DFT results

At the LAK on r²SCAN geometries level, an O atom (bonded to 1 In, 1 Ga and 2 Zn at 1.97 to 2.27 Å) in amorphous In-Ga-Zn oxide (In:Ga:Zn = 1:3:6) (defect-free, quenched sample 3) (remark: such values missed their lab check; a learned potential made the glass) shows a ¹⁷O quadrupolar coupling constant C_Q of 1.91 MHz.